MEAM (force field) predicts that NiCu₉ [Cm, monoclinic] (uniaxial [001] strain of -3%) has a ΔE vs. the undeformed cell of 4.041 meV/atom and a uniaxial normal stress (compression negative) of -3.596 GPa.

rev-vdW-DF2 gives Mo3VSe8 [P-6m2] a net magnetization of 0.1 μB per atom.